Calculations on Co2Pt2GeSi in P4mm with r2SCAN yield a spectral position of the reflectivity minimum of 660 nm and a R at the reflectance dip of 49 %.
Calculations on CuPdRuGe in F-43m with r2SCAN yield a spectral position of the reflectivity minimum of 530 nm and a R at the reflectance dip of 45 %.
Calculations on Zn6Ag2Mg in Immm with r2SCAN yield a spectral position of the reflectivity minimum of 610 nm and a R at the reflectance dip of 68 %.
Calculations on Co3Mg3Si8 in F-43m with r2SCAN yield a spectral position of the reflectivity minimum of 580 nm and a R at the reflectance dip of 47 %.